First-principles data

tantalum carbide (Fm-3m, #225), neutral vacant tantalum site by optB86b-vdW on r²SCAN geometries (remark: not checked against measurements) -> formation energy relative to bulk Ta 3.87 eV
Si(100)-(2×1), with one Cl on each dimer atom, etch step (*Si)2GeCl2 → the surface without it + GeCl2(g) (GeCl2 leaving; once the site has reacted with 1 Cl2; Ge in place of the reacting Si atom), 1.18 nm² cell by HSE06-D3(BJ)//r²SCAN+rVV10 (remark: r2SCAN+rVV10 missed its lab check on barriers; includes the strain of a crowded layer) -> reaction barrier 1.10 eV, backward barrier from the adsorbed product state 0.66 eV
CH3F adsorbed on Si-terminated IrSi(011) (axes b < a < c) by detailed balance with unit sticking on optB88-vdW//rev-vdW-DF2 (remark: the same calculation in rev-vdW-DF2 missed its lab check on binding energies) -> log10(kd/s⁻¹) for desorption at 200 °C 11.4, log10(kd/s⁻¹) for desorption at 300 °C 11.9, log10(kd/s⁻¹) for desorption at 400 °C 12.2
amorphous InGaZnO4 cooled from the melt at 270 K/ps, O vacancy (charge +1; the missing O was bonded to 1 In, 1 Ga and 2 Zn; nearest metals Ga at 1.8 Å, Zn at 2.1 Å, In at 2.3 Å, Zn at 2.7 Å and Ga at 3.5 Å) by r2SCAN (remark: not checked against measurements; a learned potential made the glass; it may ionize in a larger cell; this form is never the stable one in HSE06) -> standard deviation σ of the entire In, Ga and H hyperfine pattern in ESR 45.2 mT, root-mean-square width of the entire electron spin resonance spectrum arising from indium, gallium and hydrogen hyperfine interactions (neglecting the nucleus that broadens it most) 19.7 mT, spin-density participation ratio normalised to a cell of about 170 atoms 0.059
the gas-phase reaction Ru(cymene)(chd) → Ru(chd) + cymene, chd: 1,3-cyclohexadiene, cymene: p-cymene by RPBE//PBE0-D3(BJ) (remark: not checked against measurements) -> ΔHr(T = 298 K) 226.0 kJ mol⁻¹
clean (0001) surface of ruthenium, reaction [C8H10N]* + Hf(NMe2)4 → NMe2* + [C8H10N]Hf(NMe2)3* (Hf(NMe2)4 = tetrakis(dimethylamido)hafnium) at a full inhibitor layer of N,N-dimethylaniline (bound by PhNMe2 → C8H10N* + ½ H2; 1.9 per nm²), 1.57 nm² supercell, gas pressure 10 Pa by transition-state theory on rev-vdW-DF2//r²SCAN+rVV10 (remark: not checked against measurements; a structure isn't fully relaxed; from a constrained structure, not a true saddle; the final products' energy is unknown; with estimated vibrations) -> log10 of net reaction events per site per second at 150 °C, disregarding competing reactions -47.3, log10 of net reaction events per site per second at 250 °C, disregarding competing reactions -39.5, log10 of net reaction events per site per second at 350 °C, disregarding competing reactions -34.2
clean (110) surface of tungsten, reaction [C4H7O]* + Hf(NMe2)4 → NMe2* + [C4H7O]Hf(NMe2)3* (Hf(NMe2)4 = tetrakis(dimethylamido)hafnium) at a full inhibitor layer of butanal (bound by butanal → C4H7O* + ½ H2; 4.0 per nm²), 1.48 nm² supercell, gas pressure 10 Pa by transition-state theory on rev-vdW-DF2//r²SCAN+rVV10 (remark: not checked against measurements; from a constrained structure, not a true saddle; the final products' energy is unknown; with estimated vibrations) -> log10 of net reaction events per site per second at 150 °C, disregarding competing reactions -47.8, log10 of net reaction events per site per second at 250 °C, disregarding competing reactions -40.0, log10 of net reaction events per site per second at 350 °C, disregarding competing reactions -34.6
gas-phase dissociative electron attachment e⁻ + FeCp(OH) → Fe(OH) + Cp⁻ by r²SCAN-D4//ωB97X-D3(BJ) (remark: not checked against measurements; a ground state's spin is unsure) -> 0 K thermochemical threshold energy 1.91 eV
Au(111) with a terrace Cl density of 3.4 per nm², etch step *AuCl2 + *Cl → AuCl3(g) (the Au is an adatom, and takes Cl from the terrace), cell area 1.16 nm² by rev-vdW-DF2//r²SCAN+rVV10 (remark: not checked against measurements; the saddle may be that of another motion) -> ΔE‡ relative to the initial state 0.97 eV, backward barrier from the adsorbed product state 0.05 eV, overall barrier including desorption (largest rise from any state to a later one) 3.34 eV
the aqueous cleavage of the Si-O bond of Si(CH3)2(CH2OC(O)(C(CH3)(=CH2)))-OCH2CH3 by acid hydrolysis with H3O⁺, 3 further explicit waters, etchant at 1 mol/L, associative path by LC-ωPBE-D3(BJ)/SMD//B3LYP-D4 (remark: this method missed its lab check; the change with temperature is unreliable) -> log10 of the pseudo-first-order Eyring rate constant per bond in s⁻¹ at 80 °C and 1 mol/L etchant 0.9, log10 of the pseudo-first-order Eyring rate constant per bond in s⁻¹ at 160 °C and 1 mol/L etchant 1.2
GB diffusion of In in the Σ5 (210)[001] symmetric tilt GB of fcc Cu by PBEsol (remark: the same calculation in r2SCAN missed its lab check; may depend on the cell's width) -> Q ∥ [001] (incl. any defect formation) 1.41 eV, Q ∥ [1-20] (incl. any defect formation) 1.41 eV, activation energy in the easiest direction minus the bulk value -0.39 eV, difference between grain-boundary and bulk activation energies plus segregation energy (lowest-barrier direction) -1.34 eV
amorphous In-Ga-Zn oxide (In:Ga:Zn = 2:1:1), Ga atom (bonded to 4 O; 3.89 Å from the defect) at interstitial H (charge -1; as H on metal; nearest metals Zn at 1.6 Å, Ga at 1.8 Å, In at 3.0 Å, In at 3.2 Å and Zn at 3.3 Å) by LAK on r²SCAN geometries (remark: such values missed their lab check; a learned potential made the glass; usually not the lowest form at this charge) -> ⁷¹Ga NMR quadrupolar coupling parameter C_Q -8.5 MHz
indium arsenide, oxygen on the arsenic site, q = +1, defect density 1×10²⁰ cm⁻³, without phonon-carrier scattering by HSE06 (partly with r²SCAN force constants) + T-matrix and Boltzmann transport (remark: the same calculation in r2SCAN missed its lab check on dopants that give free carriers) -> κL (300 K, defect mass perturbation only) 24.5 W m⁻¹ K⁻¹
La2PBr2 (P-3m1), r2SCAN structure by PBEsol (remark: without dispersion, so weakly bound layers or chains may lie too far apart) -> Fermi velocity averaged over the Fermi surface 5.13 ×10⁵ m/s
the reaction CCCHCHCHCC* → CHCHCC* + CHCC* on Mo(110) by rev-vdW-DF2 -> stretched C–C distance of the dissociating bond in the transition state 2.16 Å, imaginary frequency of the transition state (magnitude, rigid slab) 317 1/cm, q_ads(TS), net Bader charge -2.99 e, ZPE correction to the forward barrier -0.12 eV
gas-phase ion-pair formation e⁻ + BMe3(NCMe) → BMe2(NCMe)⁺ + CH3⁻ + e⁻, NCMe: acetonitrile by PBE0-D3(BJ)//ωB97X-D3(BJ) (remark: not checked against measurements) -> 0 K thermochemical threshold energy 8.37 eV
hexagonal La2O3 (P-3m1), interstitial O, charge +1, spin 1/2, about Ci symmetry, nucleus: La with 7 O at 2.29 to 2.73 Å, 2.6 Å from the atom with the most spin, mean of 2 alike by HSE06 (remark: this charge is never the stable one) -> ∫(ρ↑ − ρ↓) dV over the atom's Voronoi cell 0.000 electrons, site-projected net spin of p character (PAW sphere) 0.001 electrons, d-orbital spin population in the atom's PAW sphere -0.002 electrons
gaseous ReH2, name: rhenium dihydride by ωB97M-V//ωB97X-D3(BJ) (remark: not checked against measurements; a ground state's spin is unsure) -> vertical IP 8.97 eV, first adiabatic ionization energy 7.57 eV, vertical electron affinity (VEA) 1.44 eV, adiabatic electron affinity EA_ad 1.55 eV
ruthenium at the coincidence-lattice interface between the (001) faces of Mo and TiN, solute on the most open Mo site, one per 0.79 nm², 8:9 cell match, 45° rotation, TiN strain -0.7% and -0.7% by r2SCAN (remark: not checked against measurements; an idealized interface, with no sites tried inside the TiN) -> dopant or impurity segregation energy, bulk Mo substitutional site as zero (negative if trapped) 0.07 eV
gallium arsenide, aluminum interstitial by DD-RSH-CAM (remark: a charge may not be stable; a lower state may be missing; the guest may have taken a host atom's site; spin-orbit coupling matters here, and is left out; this method missed its lab check) -> ε(3+/+) − Ev 0.25 eV, Ec − ε(3+/+) 1.32 eV
elementary step CH2C(CH)NCH* + * → CHC(CH)NCH* + H* on CoSi2(111) with Si termination by harmonic transition-state theory on rev-vdW-DF2 (remark: this method missed its lab check on barriers) -> 200 °C forward rate constant, log10(k/s⁻¹) 5.0, 300 °C forward rate constant, log10(k/s⁻¹) 6.5, 400 °C forward rate constant, log10(k/s⁻¹) 7.5, log10 of the reverse rate constant in s⁻¹ at 300 °C, per site at unit coverages 8.7
a polycrystalline CsCl-type RhAl interconnect line with a 1 nm nonconducting liner, trench twice as deep as wide, 295 K, diffuse walls, grains as long as the conductor is wide by r²SCAN + a Boltzmann-Landauer line model (remark: not checked against measurements; some of the line model's inputs missed their lab checks; the grain boundaries' resistance may not be converged) -> linear resistance (R per unit length) of the line in a 8 nm wide trench 10500 Ω/μm, linear resistance (R per unit length) of the line in a 10 nm wide trench 4760 Ω/μm, linear resistance (R per unit length) of the line in a 15 nm wide trench 1240 Ω/μm, linear resistance (R per unit length) of the line in a 20 nm wide trench 500 Ω/μm, linear resistance (R per unit length) of the line in a 50 nm wide trench 33.5 Ω/μm, linear resistance (R per unit length) of the line in a 12 nm wide trench 2570 Ω/μm
Si4O5N2 on Si(001), Si atom (bonded to 1 O at 1.64 Å, 1 N at 1.74 Å and 2 Si at 2.37 to 2.38 Å; 1.4 Å from the defect's centre; 1.1 Å into the amorphous Si4O5N2 from the interface) at an O vacancy (charge 0; 1.3 Å into the amorphous Si4O5N2 from the interface) in a stack by PBEsol ΔSCF on HSE06 geometries (remark: atoms' shifts narrowly missed their lab check; one small model of the interface; the frozen core made Si's shifts 12% too large in test molecules; includes this model's interface dipole) -> binding-energy shift of the Si 2p photoemission line from its mean position in the defect-free Si interior 1.19 eV, Si 2p ΔBE (initial-state part, ref. mean BE inside the Si without the defect) 0.35 eV, total minus initial-state Si 2p binding energy shift, both relative to the interior average of the defect-free Si 0.84 eV
gas-phase dissociative electron attachment e⁻ + Si(NEt2)(OMe)3 → Si(OMe)3⁻ + NEt2 by B2GP-PLYP-D3(BJ)//ωB97X-D3(BJ) (remark: not checked against measurements) -> 0 K thermochemical threshold energy 3.04 eV
amorphous Al2O3 with 7.2 OH per nm², band of the bend of OH bonded to Al (mixed with the Al-O stretch of OH bonded to Al; the higher in wavenumber of 2 such; 2 modes per cell), 1.1 nm² cell by PBEsol (remark: not checked against measurements; one small patch, and a learned potential made the glass; rough, from few k-points) -> per-cell infrared absorption intensity summed over x and y in the surface plane 140 km/mol
an isolated pair of neutral Ge and Nb atoms, lowest electronic state found, head-on collision, by centre-of-mass energy by scalar-relativistic PBE0 (remark: not checked against measurements) -> classical turning point at 1000 eV 0.615 Å, classical turning point at 3000 eV 0.4383 Å
BaTiO3 (perovskite), T = 0 K, single domain, constant-strain conditions, stress-free R3m geometry, pseudo-cubic c ≥ b ≥ a by r²SCAN+rVV10 with PBEsol's Born charges and ε∞ (remark: this method missed its lab check; the cell is polar, so this may be a frozen ferroelectric's response) -> dielectric constant along b between fields of ±1 MV/cm 53.4, P_ind along b (E = 1 MV/cm, stiffer sense) 3.73 μC/cm², ESD at 1 MV/cm along b (stiffer bias polarity) 1.78 J/cm³, P_ind along b at 1 MV/cm (softer field polarity) 5.56 μC/cm², energy storage density at 1 MV/cm along b, in the softer direction 3.06 J/cm³
adsorbed atomic Ta on Si-terminated TaSi2(10-12) by optB88-vdW//rev-vdW-DF2 (remark: the same calculation in rev-vdW-DF2 missed its lab check) -> ΔEf (reference: Ta(s)) 0.95 eV
the gas-phase dissociative electron attachment e⁻ + PH2 → PH⁻ + H by r²SCAN-D4//ωB97X-D3(BJ) (remark: not checked against measurements) -> 0 K thermochemical threshold energy 2.27 eV
amorphous In-Ga mixed oxide with a molar In-to-Ga ratio of 1:1, O atom (neighbours In at 2.10 Å (which has 7 O), In at 2.10 Å (5 O), In at 2.17 Å (4 O), In at 2.28 Å (7 O); 2.95 Å from the defect) at an O vacancy (charge +1; the missing O was bonded to 3 In and 1 Ga; nearest metals Ga at 2.1 Å, In at 2.1 Å, In at 2.3 Å, In at 2.5 Å and Ga at 3.3 Å) by LAK on r²SCAN geometries (remark: not checked against measurements; a learned potential made the glass; this form is never the stable one in HSE06) -> ¹⁷O a_iso -68.0 MHz, ¹⁷O hyperfine coupling Axx (smallest-magnitude principal value) -57.4 MHz, ¹⁷O HFC tensor principal value of intermediate magnitude -57.6 MHz, principal ¹⁷O hyperfine coupling constant of largest magnitude -88.8 MHz
aluminum (Fm-3m, #225), relaxed [100] tensile loading at a fixed hydrostatic pressure of 8 GPa, with the pressurized crystal as the stress and strain reference by r2SCAN (remark: past the first instability in r2SCAN) -> separation of the neighboring aluminum atoms pulled apart most under tensile loading to 32.5% strain 3.174 Å, separation of the neighboring aluminum atoms pulled apart most under tensile loading to 35% strain 3.212 Å, separation of the neighboring aluminum atoms pulled apart most under tensile loading to 37.5% strain 3.250 Å, separation of the neighboring aluminum atoms pulled apart most under tensile loading to 40% strain 3.288 Å, separation of the neighboring aluminum atoms pulled apart most under tensile loading to 42.5% strain 3.327 Å
the gas-phase ion-pair formation e⁻ + NFBr2 → NFBr⁺ + Br⁻ + e⁻ by B2GP-PLYP-D3(BJ)//ωB97X-D3(BJ) (remark: not checked against measurements) -> 0 K thermochemical threshold energy 8.22 eV